Calculated properties

ordered Mg0.5Zn0.5Se (R3m) was studied in DFT (PBEsol), where its directionally averaged hole effective mass (harmonic mean) equals 0.306 m0.
Within DFT (PBE), ordered Ge0.25Si0.75O2 (Cmmm) (+1.6% equibiaxial strain in (001)) is found to have a directionally averaged hole effective mass (harmonic mean) of 1.385 m0.